Computed values

Calculations on melt-quenched amorphous Ni$_{0.4}$Fe$_{0.29}$B$_{0.16}$Zr$_{0.15}$ with r²SCAN (remark: a learned potential made the glass) yield a density of 7.696 g/cm³, a mean coordination of 11.9, a mean bond length of 2.545 Å and a formation energy of -0.144 eV/atom. With r2SCAN+rVV10, we obtain for glassy S$_{0.4}$Ge$_{0.25}$Sb$_{0.2}$Te$_{0.15}$ (remark: a learned potential made the glass) a density of 4.351 g/cm³, a Young's modulus of 23.5 GPa, a mean coordination of 2.71, a mean bond length of 2.502 Å and a formation energy of -0.129 eV/atom. With r2SCAN+rVV10, we obtain for glassy Hf$_{0.92}$Ba$_{0.08}$O$_{1.92}$ (remark: a learned potential made the glass) a density of 9.142 g/cm³, a Young's modulus of 143 GPa, a mean coordination of the cations of 6.63, a mean bond length of 2.184 Å and a formation energy of -3.72 eV/atom. With r2SCAN+rVV10, we obtain for glassy Te$_{0.58}$Se$_{0.22}$Ge$_{0.1}$S$_{0.1}$ (remark: a learned potential made the glass) a density of 5.013 g/cm³, a Young's modulus of 16.8 GPa, a mean coordination of 2.27, a mean bond length of 2.587 Å and a formation energy of 0.0153 eV/atom. Calculations on amorphous As27Ge8Te58.5S6.5 with a learned potential yield a density of 5.181 g/cm³, a number density of 30.36 atoms/nm³ and a mean coordination of 2.564. Calculations on glassy silicon barium boron oxynitride (Ba/(Si+Ba+B) = 0.35, B/(Si+Ba+B) = 0.27, N/(N+O) = 0.19) with r2SCAN+rVV10 (remark: a learned potential made the glass) yield a density of 3.826 g/cm³, a mean bond length of 2.246 Å and a formation energy of -2.64 eV/atom. With a learned potential, we obtain for glassy Se$_{0.62}$Sb$_{0.2}$Ge$_{0.12}$Ga$_{0.06}$ a density of 4.731 g/cm³, a number density of 33.05 atoms/nm³ and a mean coordination of 2.714. Calculations on glassy Si$_{0.73}$P$_{0.27}$O$_{2.13}$ with r2SCAN+rVV10 (remark: a learned potential made the glass) yield a density of 2.322 g/cm³, a Young's modulus of 61.9 GPa, a mean coordination of the cations of 4.04, a mean bond length of 1.602 Å and a formation energy of -2.75 eV/atom. With r2SCAN+rVV10, we obtain for amorphous Sb35Ge25Se40 (remark: a learned potential made the glass) a density of 5.258 g/cm³, a Young's modulus of 28.4 GPa, a mean coordination of 2.92, a mean bond length of 2.615 Å and a formation energy of -0.0628 eV/atom. With r²SCAN, we obtain for melt-quenched amorphous Co$_{0.68}$Nb$_{0.18}$Hf$_{0.14}$ (remark: a learned potential made the glass) a density of 10.10 g/cm³, a mean coordination of 12.4, a mean bond length of 2.678 Å and a formation energy of -0.0144 eV/atom. With r2SCAN+rVV10, we obtain for amorphous Si oxynitride with 66% N (remark: a learned potential made the glass) a density of 2.913 g/cm³, a Young's modulus of 205 GPa, a mean coordination of the cations of 4.00, a mean bond length of 1.712 Å and a formation energy of -1.62 eV/atom. With r2SCAN+rVV10, we obtain for glassy Ti$_{0.68}$Hf$_{0.2}$Te$_{0.12}$O$_2$ (remark: a learned potential made the glass) a density of 5.263 g/cm³, a Young's modulus of 111 GPa, a mean coordination of the cations of 5.60, a mean bond length of 1.977 Å and a formation energy of -3.11 eV/atom. Calculations on glassy Al$_{0.41}$Ba$_{0.3}$Hf$_{0.29}$O$_{1.49}$ with r2SCAN+rVV10 (remark: a learned potential made the glass) yield a density of 5.605 g/cm³, a Young's modulus of 79.7 GPa, a mean coordination of the cations of 5.60, a mean bond length of 2.285 Å and a formation energy of -3.40 eV/atom. With r2SCAN+rVV10, we obtain for glassy Hf$_{0.3}$Si$_{0.3}$Ta$_{0.24}$Nb$_{0.16}$O$_{2.2}$ (remark: a learned potential made the glass) a density of 5.819 g/cm³, a Young's modulus of 89.2 GPa, a mean coordination of the cations of 5.26, a mean bond length of 1.929 Å and a formation energy of -3.15 eV/atom. Calculations on glassy Hf$_{0.64}$Ti$_{0.36}$O$_2$ with r2SCAN+rVV10 (remark: a learned potential made the glass) yield a density of 7.602 g/cm³, a Young's modulus of 155 GPa, a mean coordination of the cations of 6.28, a mean bond length of 2.062 Å and a formation energy of -3.58 eV/atom. Calculations on glassy As$_{0.28}$Se$_{0.28}$Si$_{0.25}$S$_{0.19}$ with r2SCAN+rVV10 (remark: a learned potential made the glass) yield a density of 3.265 g/cm³, a Young's modulus of 17.7 GPa, a mean coordination of 2.78, a mean bond length of 2.314 Å and a formation energy of -0.280 eV/atom.